1. Zn₂PtIr (space group P4/mmm): r2SCAN ρλ along the worst axis 14.2 ×10⁻¹⁶ Ω m²
2. VCe₂Na₃Se₆ (space group C2/m): r²SCAN+rVV10 ρλ along the worst axis 857 ×10⁻¹⁶ Ω m², spin polarization P of the electric current 100 %